DFT results

MgZr3PdPt2In2 (Amm2), (011)-oriented surface, top layer a half-occupied layer of In, then Pt by r2SCAN → work function φ 4.4 eV
SrPt3Al2 (P6/mmm), (11-21)-oriented surface, top layer Pt, then SrPt2Al2 by r2SCAN → work function φ 4.1 eV
Ho2SbO2 (I4/mmm), (001)-oriented surface, top layer Sb, then Ho by r2SCAN → work function φ 5.3 eV
PbNb3S6 (P63/mcm), (10-11) surface, ending in Nb over S, S, Nb, S and S by r2SCAN → work function φ 4.3 eV
YZr3Ir2 (Pmc2_1), (001)-oriented surface, top layer Zr, then Ir, Ir, Zr and Zr by r2SCAN → work function φ 3.4 eV
Sc5Ir4Ag (P4/mmm), (001)-oriented surface, top layer Ag, then Sc by r2SCAN → work function φ 3.9 eV
Y3Au (Pnma), (010) surface, ending in Y over YAu by r2SCAN → work function φ 2.8 eV
CaAu4Al8Si (P4mm), (001)-oriented surface, top layer Au, then 2 Al, Au, 2 Al, Au and 2 Al by r2SCAN → work function φ 4.2 eV